Computed values

| crystal | space group | functional | direct absorption onset at α = 1 μm⁻¹ [eV] | calculated absorption onset energy minus bandgap [eV] | direct absorption onset at α = 10 μm⁻¹ [eV] | linear absorption coefficient (direct transitions, 589 nm) [per μm] | theoretical maximum power conversion efficiency of a 0.5 μm thick solar cell from direct absorption [%] |
|---|---|---|---|---|---|---|---|
| Sr2V3O8(OH) | P2_1/m, No. 11 | r²SCAN+U shifted to the HSE06 gap | 3.88 | 0.75 | 4.13 | 0.00 | 0.4 |